{"formula": "clean Mo(110)", "case": "surface Mo atom (bonded to H and 10 Mo, and to C of the adsorbate; level with the adsorbate-free surface's top heavy atom) beside the adsorbed product of the step OMe* → H2C=O* + H* (earlier: OMe is adsorbed alone), coverage 0.89 per nm²", "xc": "PBEsol ΔSCF on r2SCAN+rVV10 geometries", "remark": "the product may have lower forms", "core-level Mo 3d5/2 binding energy (from the Fermi level, calibrated to one measured line) [eV]": 227.72, "core-level Mo 3d5/2 binding-energy shift (relative to the substrate's own line) [eV]": -0.17}